Calculated properties

Formula; Symmetry; Case; Functional; Remark; Result
reaction Ti(N(CH3)2)3(Cp)* → Ti(N(CH3)2)2(Cp)* + N(CH3)2* on Si-terminated TiSi(210) (axes b < c < a); -; -; r²SCAN+rVV10//rev-vdW-DF2; the same calculation in rev-vdW-DF2 missed its lab check; "Ea from the adsorbed reactant 0.66 eV; Ea,app (from the gas-phase reactant) -0.61 eV"
Cu; Fm-3m; randomly placed Mn atoms on Cu sites, 2.9 per 100 lattice sites, begun with parallel moments, atoms at rest, averaged over directions, two spin channels in parallel; LDA + Kubo-Greenwood on PBEsol geometries; "over 15% unsure, as the sampled cells differ; spin mixing could raise it severalfold; functionals differ widely on it; from only two cells"; "ρ_res 3.0 μΩ·cm; ratio of residual resistivity ρ0 to defect content 1.0 μΩ cm per % of sites"
amorphous indium zinc oxide with an atomic In:Zn ratio of 5:1; -; "O atom (bonded to 4 In; 3.88 Å from the defect) at interstitial H (charge +1; as a hydroxyl; nearest metals Zn at 2.4 Å, In at 2.6 Å, Zn at 2.7 Å, In at 2.7 Å and In at 2.8 Å)"; HSE06 on r²SCAN geometries; "such values missed their lab check; a learned potential made the glass"; ¹⁷O NMR quadrupolar coupling parameter C_Q 2.69 MHz
bixbyite diindium trioxide; Ia-3; Pd_In, charge 0, spin 1/2, on the In site with 6 O at a mean 2.18 Å, about Ci symmetry, nucleus: In with 6 O at 2.14 to 2.24 Å, 3.35 Å from the atom with the most spin, mean of 2 alike, the higher in axial coupling's size of 2 such; HSE06 hybrid DFT; "rough, as it's sensitive to the k-mesh; the isotropic part lacks core polarization"; "A(¹¹⁵In) principal value (smallest in magnitude) -29.9 MHz; A(¹¹⁵In) principal value (second largest in magnitude) -32.8 MHz; ¹¹⁵In HFC tensor principal value of greatest magnitude -33.0 MHz"